Within r²SCAN, a cadmium atom occupying a platinum lattice site in L11 PtCu [R-3m, no. 166] (6.25% Cd doping) is found to have a lattice parameter along the a axis of 2.733 Å, a c of 12.73 Å, an average bond length at the dopant site (12 nearest neighbors) of 2.721 Å and a ΔV/V (per-atom volumes) of 0.887 %.